Simulation summary

r2SCAN+rVV10 with HSE06 band edges predicts that a v_Te center in ordered AgAlTe₀.₅Se₁.₅ [#5] (growth conditions giving the lowest defect formation energy) has a defect formation energy of the +2 charge state for EF at the valence band edge of 1.14 eV, a defect formation energy of the +1 charge state for EF at the valence band edge of 2.46 eV, a defect formation energy of the 0 charge state for EF at the valence band edge of 2.29 eV, a defect formation energy of the -1 charge state for EF at the valence band edge of 3.82 eV and a defect formation energy of the -2 charge state for EF at the valence band edge of 5.88 eV.

r2SCAN+rVV10 with HSE06 band edges gives a Be_In center in indium(III) phosphide (InP) (growth conditions giving the lowest defect formation energy) a defect formation energy of the 0 charge state for EF at the valence band edge of 1.24 eV and a defect formation energy of the -1 charge state for EF at the valence band edge of 1.29 eV.